First-principles data

1. Sr$_{2}$AlO$_{2}$N (Pnma, no. 62): HSE formation energy from the elements -2.22 eV per atom